Simulation summary

Within r2SCAN with spin-orbit coupling, by independent particles and with the shift to HSE06's gap, at 589 nm, ScAlTeO6 (P42nm) (gap: HSE06, wavelength: 589, thickness: 500) is found to have a refractive index at 589 nm, if that lies below the direct gap with spin-orbit coupling of 1.94 and a birefringence at 589 nm, if that lies below the direct gap with spin-orbit coupling of 0.098.